DFT results

Crystal  Symmetry  Case  Functional  Remark  Result
Zn₂Mg₂STe₂Se  Pm, no. 6  -  r²SCAN  -  heat of formation -0.98 eV per atom
Rb2SnBr6  I4/m  -  r²SCAN  -  εs 7.0
Al₅GaP₃As₃  P3m1, no. 156  -  r2SCAN+SOC  -  average volume per atom 21.7 Å^3/atom
VZr₃P₄  P3m1, no. 156  -  PBEsol  -  bulk modulus 152 GPa
PbMgSe₂  Pmn2₁, no. 31  -  LAK  -  effective mass of electrons 0.50 m_e
Ti6O  P-31m  -  LDA  -  DOS near EF (about ±0.2 eV) 0.754 states/eV per atom
ScPb2NbO6  Amm2  -  PBEsol  -  εs 48.3
HgCdK₂Sb₂  P6̄m2, no. 187  -  PBEsol  -  bulk modulus 24 GPa
Hf₃Ca₂O₈  C2/m, no. 12  [100]–[010] shear strain: +1.5%  PBEsol  -  εs 15.5
Ge₇STe₆  R3̄m, no. 166  -  HSE06  -  theoretical minimum direct energy gap 0.428 eV
Mg₃Ir₂Fe  P4/mmm, no. 123  -  r²SCAN  not the ground state  heat of formation -0.13 eV per atom
Al₂PtTi  P4/mmm, no. 123  using the TiNiAl₂ cell parameters  TM  -  DOS near EF (about ±0.2 eV) 0.322 states/eV per atom; mean Fermi speed 4.189 10⁵ m/s
Ga₂Ti₆O  Fm3̄m, no. 225  -  r²SCAN  -  heat of formation -0.96 eV per atom
RbCdP  P-6m2  -  r²SCAN  without LO-TO splitting  ω_max(Γ) 270 cm-1
BaSrAgBi  F-43m  -  AM05  doubtful: the gap is so narrow that the bands may be crossed or inverted  theoretical minimum direct energy gap 0.486 eV
ZnCuLi₃Hf  R3m, no. 160  -  PBEsol  -  bulk modulus 62 GPa